Q: What does r2SCAN meta-GGA give for intermetallic MnPd$_2$Au$_3$Ni$_6$ [Pmm2, No. 25]?
A: The density of states within about 0.4 eV of the Fermi level is 0.906 states/eV per atom, the spin polarisation near the Fermi level is -63.13 % and the largest spin moment on one atom is 3.737 μB.

Q: What does DFT (PBEsol) give for a niobium-on-tantalum substitution (site 3 of 5) in W$_2$Ta$_5$CN$_6$ [P3m1, No. 156] (Nb doping level: 6.67%)?
A: The density of states within about 0.4 eV of the Fermi level is 0.308 states/eV per atom.

Q: What does r2SCAN meta-GGA give for the neutral niobium vacancy in Ti$_2$NbB$_4$ (titanium niobium boride) [Immm, No. 71] (periodic cell with 35 atoms)?
A: The density of states within about 0.4 eV of the Fermi level is 0.371 states/eV per atom.

Task: estimate the DFT-LDA result for Ni substituting for Si in 1T-SiTe2 [P-3m1] (1 in 9) (remark: doubtful).
Answer: density of states within about 0.4 eV of the Fermi level 0.400 states/eV per atom